Simulation summary

With r²SCAN, we obtain for Sn$_4$AgCo$_2$ (R-3m, rhombohedral) a density of states within about 0.2 eV of the Fermi level of 0.508 states/eV per atom, a shear modulus (Hill average) of 43.92 GPa, a Young's modulus (Hill average) of 114.4 GPa, an elastic constant C11 of 152.0 GPa, an elastic constant C12 of 71.03 GPa and an elastic constant C13 of 63.38 GPa.
With HSE, we obtain for WTaN$_2$ (Imm2, orthorhombic) a density of states within about 0.2 eV of the Fermi level of 0.288 states/eV per atom.
With LDA, we obtain for Pb$_6$CoLa (P4/mmm, tetragonal) a density of states within about 0.2 eV of the Fermi level of 0.780 states/eV per atom.
With HSE, we obtain for FeBe$_5$ (F-43m, cubic) (+3% uniaxial strain along [001]) a density of states within about 0.2 eV of the Fermi level of 0.175 states/eV per atom, a spin polarisation near the Fermi level of -47.43 % and a largest spin moment on one atom of 2.571 μB.
Calculations on YIr2Si2 (P4/nmm) (+1.2% uniaxial strain along [001]) with revTPSS yield a density of states within about 0.2 eV of the Fermi level of 0.519 states/eV per atom.
Calculations on B2 AlRh (-1.5% biaxial strain in the (001) plane) with LAK yield a density of states within about 0.2 eV of the Fermi level of 0.300 states/eV per atom, a mean Fermi velocity of 5.246 10⁵ m/s, an energy relative to the unstrained cell of 7.147 meV/atom and a mean in-plane stress, positive in tension of -5.194 GPa.
Calculations on TaZrSr$_2$O$_6$ (Fm-3m, cubic) (-1.5% uniaxial strain along [110]) with r²SCAN yield a density of states within about 0.2 eV of the Fermi level of 0.196 states/eV per atom, an energy relative to the unstrained cell of 1.837 meV/atom and a uniaxial stress, positive in tension of -2.861 GPa.
Calculations on Rh5TlAl4 (P4/mmm) (+1.2% shear strain between [100] and [001]) with GGA-PBEsol yield a density of states within about 0.2 eV of the Fermi level of 0.269 states/eV per atom, an energy relative to the unstrained cell of 0.368 meV/atom and a shear stress of 0.690 GPa.
Calculations on Os$_2$NpSi$_2$ (I4/mmm, tetragonal) with optB86b-vdW+SOC yield a density of states within about 0.2 eV of the Fermi level of 1.367 states/eV per atom, a largest spin moment on one atom of 2.659 μB and a largest orbital moment on one atom, in size of 3.045 μB.
Calculations on Al$_3$Co$_2$Fe$_3$ (R3m, rhombohedral) (at 3 GPa) with GGA-PBEsol yield a density of states within about 0.2 eV of the Fermi level of 0.677 states/eV per atom, a spin polarisation near the Fermi level of 34.24 % and a largest spin moment on one atom of 2.373 μB.
Calculations on NiPdPtFe (P2/m, monoclinic) with WC yield a density of states within about 0.2 eV of the Fermi level of 0.989 states/eV per atom, a mean Fermi velocity of 3.032 10⁵ m/s, a spin polarisation near the Fermi level of -63.01 % and a largest spin moment on one atom of 3.093 μB.
With optB88-vdW, we obtain for Fe$_6$CN$_2$ (P-31m, trigonal) a density of states within about 0.2 eV of the Fermi level of 0.981 states/eV per atom, a spin polarisation near the Fermi level of -50.31 % and a largest spin moment on one atom of 1.438 μB.